DFT-r2SCAN gives FeCoNi2 in I4/mmm a magnetic moment of 1.49 μB per atom.